DFT results

We ran LDA on the (11-20) surface of SrMg2P2 [P-3m1] (12.8 Å film) and found that its calculated E_g is 1.5 eV.
We ran PBEsol on the (010) facet of VCuRb2S4 [Fddd] (6.6 Å thick film) and found that its calculated E_g is 1.2 eV.
We ran HSE06 on the (11-20) facet of ZrSc2N2 [R-3m] (8.0 Å thick film) and found that its calculated E_g is 0.0 eV.
We ran WC on Ta2MoWN2 [P4mm] and found that its calculated E_g is 0.0 eV.
We ran HSE06 on Pt5GeP [P4/mmm] and found that its calculated E_g is 0.0 eV.
When the (100) facet of Al2BaS4 [P4/nbm] (7.7 Å thick film) is calculated with HISS+SOC, the calculated E_g is 5.0 eV. In experiments on bulk Al2BaS4 (cubic, Pa-3), the band gap is 4.1 eV.
When the (010) facet of Au2GeBi2 [P-1] (18.0 Å thick film) is calculated with LDA, the calculated E_g is 0.0 eV.
We ran r²SCAN+D3(BJ)-ATM on the (001) facet of RhLaGe2 [Cmcm] (4.3 Å thick film) and found that its calculated E_g is 0.0 eV.